At the HISS level, MoNbHfN3 [P312] shows a DOS within ~0.4 eV of EF of 0.126 states/eV per atom.